DFT results

rev-vdW-DF2 run on Ru(dmbd)(CO)3 adsorbed on Ru(0001) precovered with 5.0 O per nm², 1.59 nm² cell, dmbd: 2,3-dimethylbutadiene finished: adsorbate net charge from Bader charge analysis = -1.06 e, adsorption-induced work function shift Δφ = -0.82 eV, highest harmonic vibrational frequency of the adsorbate = 3122 cm^-1
r²SCAN run on a-InGaZnO4 (cooling rate 270 K/ps), O atom (bonded to 1 In and 2 Ga; 3.56 Å from the defect) at interstitial H (charge +1; as a hydroxyl; nearest metals Ga at 2.3 Å, Zn at 2.5 Å, Zn at 2.6 Å, Ga at 2.6 Å and Zn at 2.8 Å) (remark: such values missed their lab check; a learned potential made the glass; includes a lasting rearrangement of the glass) finished: ¹⁷O quadrupolar coupling constant C_Q = 5.73 MHz, quadrupolar asymmetry = 0.52